DFT results

[DFT-r2SCAN] Mg3Rh5Si2 (space group P4/mbm): absorption cross section per particle volume (C_abs/V) for a small sphere immersed in water, 400 to 700 nm = 22 μm²/μm³, absorption cross section per particle volume (C_abs/V) for a small sphere immersed in water, 700 to 1350 nm = 5.9 μm²/μm³
[DFT-r2SCAN] C14 Laves phase TbTc2: absorption cross section per particle volume (C_abs/V) for a small sphere immersed in water, 400 to 700 nm = 11 μm²/μm³, absorption cross section per particle volume (C_abs/V) for a small sphere immersed in water, 700 to 1350 nm = 3.1 μm²/μm³